[LDA] Zr2I2BrCl (P1) (remark: doubtful: it includes the strain energy of another functional's geometry): energy of mixing from ZrICl and ZrIBr in the Cm structure = 1.699 meV/atom